Calculations on thermal ALD of Cu on Cu(111) from [CuI]3, then CH3CH2OH (doses: 10 Pa for 2 s then 100 Pa for 10 s, with 5 s purges) with a mean-field microkinetic model on rev-vdW-DF2 (worse than guessing on published processes) (remark: this model missed its lab check; growth may be false or begin too cold, as the functionals may put it too far downhill; no growth of Cu; growth may be false, as a reactant would probably just condense) yield a net Cu growth per cycle at 100 °C of 0.00 atoms/nm².